## titanium monosilicide [#62], rhodium diffusion via vacancies, on Ti's site, paired with a vacancy of Ti, axes b < c < a
r2SCAN meta-GGA results
Q_Bader(Rh), lowest-energy state: -0.68 e
μ(Rh) in the lowest-energy state: 0 Bohr magnetons
ΔV_rel (ground state): -5.0 Å3
closest Rh-Si contact in the lowest-energy structure: 2.46 Å